First-principles data

PBEsol on HSE06 geometries run on m-ZrO2, Zr-site Nb neighboring Zr-site Sr, charge -2, spin 1/2, about C1 symmetry, nucleus: Zr with 7 O at 2.06 to 2.27 Å, 3.41 Å from the atom with the most spin (remark: not checked against measurements) finished: quadrupole coupling eQVzz/h of ⁹¹Zr = -22.4 MHz
HSE run on HfZrO4 (Pc), O-site C neighboring O-site F, polar orthorhombic phase, Hf and Zr in alternate (001) planes, charge -2, spin 1/2, on the O site with 1 Hf and 2 Zr at a mean 2.11 Å and the O site with 2 Hf and 2 Zr at a mean 2.19 Å, about C1 symmetry, nucleus: Zr with 6 O at 2.11 to 2.43 Å and 1 F at 2.14 Å, with the most spin (remark: not checked against measurements) finished: quadrupole coupling eQVzz/h of ⁹¹Zr = 21.3 MHz, field-gradient asymmetry η = 0.42
PBEsol on HSE06 geometries run on ZrSiO4 (I41/amd), F on O's site, charge 0, spin 1/2, about Cs symmetry, nucleus: Zr with 7 O at 2.12 to 2.34 Å, with the most spin (remark: not checked against measurements; this charge is never the stable one) finished: quadrupole coupling eQVzz/h of ⁹¹Zr = 13.2 MHz
PBEsol on HSE06 geometries run on o-HfO2 (Pca21), Hf-site Zr neighboring an O vacancy, charge -1, spin 1/2, on the O site with 4 Hf at a mean 2.18 Å, about C1 symmetry, nucleus: Zr with 6 O at 2.10 to 2.42 Å, part of the defect and with the most spin (remark: not checked against measurements; the electron may be partly the host's own; the sign means little, as η is near 1) finished: quadrupole coupling eQVzz/h of ⁹¹Zr = 17.1 MHz